{"compound": "PbGe2", "space_group": "P-6m2", "method": "DFT-PBE", "crystallographic density D_x [g/cm^3]": 6.539, "average nearest-neighbor distance ⟨d_NN⟩ [Å]": 2.600, "lattice parameter a [Å]": 4.356, "c-axis lattice parameter [Å]": 21.79, "avg. NN distance at the Pb site (4 neighbors) [Å]": 2.769}
{"compound": "Mg4TiSiO8", "space_group": "P3m1", "method": "DFT-r2SCAN", "remark": "doubtful", "effective mass of electrons [m₀]": 8.23}